DFT results

We ran DFT-HSE06 on Hf3ZrO (space group Pm-3m) and found that its compression modulus is 138 GPa.